crystal & case & functional & remark & barrier to migrate 10 Å from its lowest site [eV] \\
\hline
excess W atom dissolved in OSG (SiCOH) with 1 methyl : 3 Si & defect charge +1, ensemble average over cells & r2SCAN & not checked against measurements; the glass is a bond-switching model; charge or spin leaves the guest in some cells; an electronic state is unsure; a lower path may be missing; a saddle is unconfirmed & 2.99 \\
interstitial Ru in amorphous La$_2$Hf$_2$O$_7$ & defect charge 0, ensemble average over cells & DD-PBE0 on r2SCAN geometries & not checked against measurements; a learned potential made the glass & 2.56 \\
interstitial Sc atom in porous organosilicate glass (SiCOH) with two methyls per three Si atoms & defect charge +1, ensemble average over cells & r2SCAN+rVV10 on r2SCAN geometries & not checked against measurements; the glass is a bond-switching model; a lower path may be missing; a saddle is unconfirmed & 3.03 \\
interstitial In in amorphous Zr$_2$Al$_2$O$_7$ & defect charge +3, ensemble average over cells & PBEsol on r2SCAN geometries & not checked against measurements; a learned potential made the glass; a lower path may be missing & 3.74 \\